N12 run on ordered PtIn1.5Ga0.5 [Pn-3m] finished: formation energy from the elements = -0.4 eV per atom
DFT-PBEsol run on Cs5H4Br [C2/m] (remark: without LO-TO splitting) finished: highest-frequency Γ mode without LO–TO splitting = 626 cm⁻¹
PET-OMAD-S (machine-learned potential) run on GeS [R3m] finished: formation energy from the elements = -0.3 eV per atom; vs lab value: GeS (orthorhombic, Pnma): formation enthalpy = -69 kJ/mol
r²SCAN+rVV10 run on Ni2AuCu8(001) slab [C2/m], film thickness 16.5 Å (remark: doubtful: it includes the strain energy of another functional's geometry) finished: surface energy per unit area = 2.5 J/m2
DFT-HSE06 run on Pd2SnP [Pnma] finished: theoretical E_g = 0.0 eV
DFT-r2SCAN run on Mn2CoZn [P4mm], (110) surface, 6.0 Å film finished: theoretical E_g = 0.0 eV
rev-vdW-DF2 run on VMnFeAl(110) slab [F-43m], film thickness 8.0 Å (remark: doubtful) finished: density of states within about 0.2 eV of the Fermi energy = 0.992 states/eV per atom, electron spin polarization in an energy window around E_F = -33.03 %, maximum local spin moment = 2.735 μ_B
DFT-PBEsol run on AgBC4N4 [P-43m], W(Ag) defect, 1 of 4 replaced finished: net μ_spin per cell = 1 μ_B, maximum local spin moment = 0.156 μ_B
WC run on MgTi4InC2 [P-6m2], neutral Ti-on-In antisite, 32-atom cell finished: density of states within about 0.4 eV of the Fermi energy = 0.751 states/eV per atom
r²SCAN+D3(BJ) run on Ag4In [R-3m] (remark: doubtful: it includes the strain energy of another functional's geometry) finished: formation energy from the elements = 0.0 eV per atom
HSE06+D3 run on SnS2 [R-3m], two-dimensional crystal, 2L finished: effective mass of electrons = 0.35 m₀
DFT-r2SCAN run on Ta5Mo [P4/mmm], neutral O(i) defect, 24 atoms/cell finished: largest displacement of a host atom = 0.300 Å